Calculated properties

rock-salt CaO(100) surface [#225] by the study of adsorption in HSE06+D4 (starting from r2SCAN's structures) => adsorption energy of F by HSE06+D4 1.12 eV
calcium lutetium oxide Ca4Lu2O7 [#2], (12-1) facet by the study of adsorption in HSE06+D4 (starting from r2SCAN's structures) => adsorption energy of F by HSE06+D4 0.65 eV
gallium aluminum oxide GaAlO3 [#148], (0001) facet by the study of adsorption in HSE06+D4 (starting from r2SCAN's structures) => adsorption energy of F by HSE06+D4 1.39 eV
calcium magnesium hafnium oxide CaMgHf2O6 [#148], (0001) facet by the study of adsorption in HSE06+D4 (starting from r2SCAN's structures) => adsorption energy of F by HSE06+D4 2.06 eV
barium aluminum hafnium oxide BaAl2HfO6 [#15], (001) facet by the study of adsorption in HSE06+D4 (starting from r2SCAN's structures) => adsorption energy of F by HSE06+D4 2.40 eV
palmierite-type Ba3Nb2O8(01-15) surface by the study of adsorption in HSE06+D4 (starting from r2SCAN's structures) => adsorption energy of F by HSE06+D4 0.93 eV
ScGaAl2O6 [P21/m], (100) surface by the study of adsorption in HSE06+D4 (starting from r2SCAN's structures) => adsorption energy of F by HSE06+D4 2.29 eV
barium aluminum oxide BaAl2O4 [#166], (0001) facet by the study of adsorption in HSE06+D4 (starting from r2SCAN's structures) => adsorption energy of F by HSE06+D4 1.69 eV
barium strontium oxide Ba3Sr4O7 [#71], (107) facet by the study of adsorption in HSE06+D4 (starting from r2SCAN's structures) => adsorption energy of F by HSE06+D4 0.61 eV
SrZrO3 [R-3], (0001) surface by the study of adsorption in HSE06+D4 (starting from r2SCAN's structures) => adsorption energy of F by HSE06+D4 1.42 eV
strontium cadmium hafnium oxide SrCdHf2O6 [#148], (0001) facet by the study of adsorption in HSE06+D4 (starting from r2SCAN's structures) => adsorption energy of F by HSE06+D4 2.26 eV
magnesium hafnium oxide MgHfO3 [#148], (0001) facet by the study of adsorption in HSE06+D4 (starting from r2SCAN's structures) => adsorption energy of F by HSE06+D4 2.06 eV